Calculated properties

Task: estimate the DSH result for C8H8I4 [P21/c] (+1% uniaxial strain parallel to [010]).
Answer: theoretical min. direct gap 4.614 eV

Task: estimate the r2SCAN+D3(BJ) result for ordered VSe1.75S0.25 [P3m1] (FM spin arrangement).
Answer: magnetic moment 0.36 μ_B/atom

Task: estimate the GFN1-xTB (tight binding) result for Bi2Te3 (bismuth(III) telluride) [Fdd2] ((100) biaxial strain, ε = -2%) (remark: doubtful: it relaxed to a cell whose proportions differ from the given one's by over 8%).
Answer: ΔE vs. the undeformed cell 3.612 meV per atom and average in-plane normal stress (+ tensile, − compressive) -1.005 GPa

Task: estimate the MACE-MPA-0 (machine-learned potential) result for Ru3RhPt2 [P3m1].
Answer: shear modulus (VRH average) 65.39 GPa, E_Hill 181.8 GPa, C11 525.4 GPa, C12 197.5 GPa, C13 160.1 GPa and C33 421.1 GPa

Task: estimate the PET-OMat-S (machine-learned potential) result for BaSrZrTaO6 [P4/nmm].
Answer: mean atomic volume 14.3 Å³/atom

Q: What does r2SCAN+rVV10 give for Ba2SrScO6 [Fm-3m] (under 6 GPa)?
A: The density of states within about 0.2 eV of the Fermi energy is 1.403 states/eV per atom.

Task: estimate the RPA@r2SCAN result for AlAsS4 [I-4] (remark: doubtful: it includes the strain energy of another functional's geometry).
Answer: ΔE_f -0.68 eV per atom

Q: What does r2SCANh give for CN6O [Pnma]?
A: The theoretical energy gap is 4.69 eV.

Q: What does r2SCAN+D3(BJ) give for Nb2MoTe6 [C2/m]?
A: The unit-cell parameter a is 17.55 angstrom, the lattice constant b is 3.635 angstrom, the c-axis lattice parameter is 8.079 angstrom, the density ρ is 7.254 g/cm³, the nearest-neighbor distance averaged over all atoms is 2.722 angstrom and the β (conventional cell) is 111.5 degrees.

Q: What does EAM (force field) give for Fe3Co2PdNi6 [Pmm2] (remark: without LO-TO splitting)?
A: The highest Γ-point phonon frequency is 302 cm-1.

Task: estimate the HSE06 result for InSnO3 [P-31m].
Answer: theoretical min. direct gap 2.465 eV and hole conductivity effective mass (directional harmonic mean) 0.755 m₀

Q: What does rev-vdW-DF2 give for N (elemental nitrogen) [C2/m] (under 1 GPa) (remark: doubtful)?
A: The hole conductivity effective mass (directional harmonic mean) is 4.582 m₀.